Computed values

## CuAlTe2 (I-42d)
HSE06 with spin-orbit coupling results
overall uniaxial spin fraction at the valence band maximum in HSE06: 50 %
CBM spin splitting (HSE06): 0.000 meV
HSE06 k-linear spin-splitting coefficient at the CBM: 0.03 eV Å
proportion of Rashba-type spin texture at the CB edge calculated with HSE06: 0.00 %
valley splitting Δv of the valence band edge at the HSE06 level: 0.000 meV
HSE06+SOC band gap indirectness (E_dir − Eg): 0.00 eV